First-principles data

| Formula | Space group | System | Method | Remark | Harmonic mean of the directional hole effective masses [m0] |
|---|---|---|---|---|---|
| CO₂ phase I | - | 0.5 GPa | LDA | doubtful | 4.849 |
| Mg₂CdI₆ | C2/m | - | TASK | doubtful | 0.840 |
| cubic perovskite CsCaH₃ | - | - | PBEsol | - | 0.785 |
| Cu₂InAlO₄ | P2/m | -0.5% (100) biaxial strain | r2SCAN+D4 | - | 1.173 |